Computed values

Cr12Ir3Rh (space group Fm-3); SevenNet-l3i5 (machine-learned potential); compression modulus: 266 GPa
HfTl₂Br₂I₄ (space group C2/m); PET-MAD-S 1.6 (machine-learned potential); volume: 38.0 Å3/atom
Mo₃TiS₂Se₆ (space group P3m1), Ta_{Mo} (site 2 of 3), 1-in-12 replacement; r2SCAN; electronic density of states near the Fermi level (within about 0.4 eV): 0.208 states/eV per atom
KHgC2N2I (space group Cmcm), In substituting for Hg, 1 in 6; r²SCAN+D4+SOC (remark: doubtful: it includes the strain energy of another functional's geometry); substitutional energy: 0.89 eV